| Crystal | Method | Remark | Reaction threshold energy from thermochemistry at 0 K [eV] |
|---|---|---|---|
| electron-impact ion-pair formation from gas-phase ZrF4(AsH3) giving ZrF3(AsH3)⁺ and F⁻ | B2GP-PLYP-D3(BJ)//ωB97X-D3(BJ) | not checked against measurements | 9.57 |
| the gas-phase dissociative electron attachment e⁻ + HOCl → ClO⁻ + H | PBE0-D3(BJ)//ωB97X-D3(BJ) | not checked against measurements | 1.74 |
| dissociative electron attachment to gas-phase IrCl yielding Cl⁻ and Ir | ωB97M-V//ωB97X-D3(BJ) | not checked against measurements | 0.02 |
| the gas-phase dissociative electron attachment e⁻ + RuF2(CO) → RuF(CO)⁻ + F | ωB97M-V//ωB97X-D3(BJ) | not checked against measurements | 2.11 |
| gas-phase DEA reaction OsO3F + e⁻ → OsO2F⁻ + O | CCSD(T)//ωB97X-D3(BJ) | not checked against measurements; a large triples correction | 1.18 |
| the gas-phase dissociative electron attachment e⁻ + InPhCl2 → InCl2⁻ + Ph | PBE0-D3(BJ)//ωB97X-D3(BJ) | not checked against measurements | -0.24 |
| the gas-phase ion-pair formation e⁻ + Ni(CO)4 → Ni(CO)3⁻ + CO⁺ + e⁻ | B2GP-PLYP-D3(BJ)//ωB97X-D3(BJ) | not checked against measurements; spin-contaminated | 14.81 |
| gas-phase ion-pair formation e⁻ + Mo(NtBu)2F2 → Mo(NtBu)F2⁻ + NtBu⁺ (rearranged) + e⁻ | B2GP-PLYP-D3(BJ)//ωB97X-D3(BJ) | not checked against measurements | 9.89 |